TlCrAsO6 [C2] by r²SCAN shifted to the HSE06 gap -> principal refractive index at 589 nm (axis inclined 29° to c) 2.36, refractive index along the b axis at 589 nm 2.89, RI at 589 nm (vibration direction 30° from a) 3.00
Cu2NiGeO4 [P2/m] by r²SCAN+U shifted to the HSE06 gap -> refractive index at 589 nm normal to the ab plane 2.15, refractive index along the b axis at 589 nm 2.45, refractive index at 589 nm for light polarized along a 2.47
Na$_{2}$BiAcF$_{8}$ [Pmmm, orthorhombic] by r²SCAN shifted to the HSE06 gap+SOC -> refractive index at 589 nm for light polarized along a 1.61, refractive index along the b axis at 589 nm 1.59, refractive index n$_{c}$ at 589 nm 1.61
NaSrP$_{3}$O$_{9}$ [P-1, triclinic] by r²SCAN shifted to the HSE06 gap -> RI at 589 nm (vibration direction 33° from a) 1.57, principal refractive index at 589 nm (axis inclined 39° to c) 1.58, RI at 589 nm (vibration direction 39° from b) 1.59
ZnNiVO4 [C2221] by r²SCAN+U shifted to the HSE06 gap -> refractive index at 589 nm for light polarized along a 2.37, refractive index along the b axis at 589 nm 2.22, refractive index n$_{c}$ at 589 nm 2.21
Na$_{2}$ScGaBr$_{6}$ [R3, rhombohedral] by r²SCAN+rVV10 shifted to the HSE06 gap -> real part of the refractive index at 589 nm with the electric field perpendicular to c 2.02, refractive index n$_{c}$ at 589 nm 2.03
Pb$_{2}$MgTeO$_{8}$ [Cmmm, orthorhombic] by r²SCAN shifted to the HSE06 gap -> refractive index at 589 nm for light polarized along a 2.35, refractive index along the b axis at 589 nm 2.52, refractive index n$_{c}$ at 589 nm 2.32
SrCo(AsO$_{4}$)(OH) [P2$_{1}$2$_{1}$2$_{1}$, orthorhombic] by r²SCAN+U shifted to the HSE06 gap -> refractive index at 589 nm for light polarized along a 1.82, refractive index along the b axis at 589 nm 1.81, refractive index n$_{c}$ at 589 nm 1.82
Pr$_{5}$Si$_{2}$O$_{8}$(SeO$_{3}$)$_{3}$F [P-1, triclinic] by r²SCAN shifted to the HSE06 gap -> RI at 589 nm (vibration direction 45° from a) 1.87, RI at 589 nm (vibration direction 54° from a) 1.89, principal refractive index at 589 nm (axis inclined 30° to c) 1.91
CaAl$_{2}$Br$_{8}$ [C2/m, monoclinic] by r²SCAN+rVV10 shifted to the HSE06 gap -> refractive index along the b axis at 589 nm 1.76, principal refractive index at 589 nm (axis inclined 34° to c) 1.79, RI at 589 nm (vibration direction 28° from a) 1.80
RbBeScTe$_{3}$ [Cmcm, orthorhombic] by r²SCAN+rVV10 shifted to the HSE06 gap -> refractive index at 589 nm for light polarized along a 3.18, refractive index along the b axis at 589 nm 2.69, refractive index n$_{c}$ at 589 nm 3.19
Rb$_{2}$MnZr$_{3}$S$_{8}$ [R3m, rhombohedral] by r²SCAN+rVV10 shifted to the HSE06 gap -> real part of the refractive index at 589 nm with the electric field perpendicular to c 2.84, refractive index n$_{c}$ at 589 nm 2.28